Simulation summary

rVV10 run on ScGe2Sb3Te8 (Cm), sheet, 2 layers (remark: doubtful) finished: workfunction = 4.66 eV
HSE run on ZrTiSnS6, Br substituting for S (site 1 of 2) in a sheet, 1 in 24 finished: VBM depth below vacuum = 5.97 eV
rVV10 run on Ti2Sn3Se10 (C2/m, monoclinic), nanosheet, 1-layer slab finished: workfunction = 5.93 eV
r²SCAN run on Y2CF2, (11-20) film, about 7 Å thick (on the ordered crystal's own axes), with Bi for the outermost Y finished: calculated band gap E_g = 1.04 eV
r2SCANh+SOC run on In2Ga3As3Sb2 (Cm, monoclinic), neutral In on the Ga site (next to 3 As and 1 Sb), calculated in a cell of 30 atoms finished: calculated largest eigenvalue gap in the neighborhood of the Fermi level = 0.306 eV, calculated occupied-unoccupied gap = 0.306 eV
r2SCAN+SOC run on RuTlF6 (R-3m, rhombohedral), (11-20) surface, thickness t = 3.9 Å finished: calculated band gap E_g = 1.94 eV
HSE12s run on Ti3Ge (Cmcm, orthorhombic), (001) surface, thickness t = 9.1 Å finished: calculated band gap E_g = 0.00 eV
HSE06+D3 run on NbV3O10 (Pm, monoclinic) finished: mass per unit volume = 4.016 g/cm^3, mean nearest-neighbour distance = 1.725 Å, lattice parameter a = 6.424 Å, unit-cell parameter b = 3.602 Å, length of lattice vector c = 7.251 Å, β (conventional cell) = 90.90 degrees
PET-OMAD-S (machine-learned potential) run on Lu6Al2N (Fm-3m) finished: heat of formation = -0.60 eV/atom
AM05 run on GaB4P4Sb (I-4, tetragonal), neutral Sb vacancy defect, calculated in a cell of 40 atoms (remark: doubtful: the moment doesn't fit the electron count, so bands are partly filled on this k-mesh) finished: total magnetic moment per cell = 0.526 Bohr magnetons, maximum local spin moment = 0.039 Bohr magnetons
GGA-PBEsol run on K2ZrF6 (C2/c), (110) surface, 11.3 Å film finished: VBM depth below vacuum = 7.15 eV
GGA-PBEsol run on InSnBr3 (R-3), (10-10) surface, 8.9 Å film finished: CBM depth below vacuum = 3.22 eV